Computed values

Q: What does r2SCAN+rVV10 give for PH3 adsorbed on bare GaAs(110) (coverage 0.74 per nm², intact)?
A: The shortest P-Ga bond length between adsorbate and surface is 2.48 angstrom and the largest P-H bond length change upon adsorption is -0.012 angstrom.